DFT results

At the DFT-HSE06 level, Cd4FeOSe4 [I-4] (remark: doubtful) shows a theoretical VBM–CBM gap of 1.1 eV.